{"compound": "monoclinic Ga2Al2B3P7", "space_group": "Cm", "system": "neutral antisite P on the B sublattice (site 3 of 3), 42-site supercell", "method": "r²SCAN", "mean outward shift of the defect site's first shell of neighbours [Å]": 0.244, "largest shift of a host atom [Å]": 0.325}
{"compound": "Th2NAsO", "space_group": "P3m1", "system": "neutral N vacancy, 30-atom cell", "method": "r²SCAN", "mean outward shift of the defect site's first shell of neighbours [Å]": 0.115, "largest shift of a host atom [Å]": 0.130}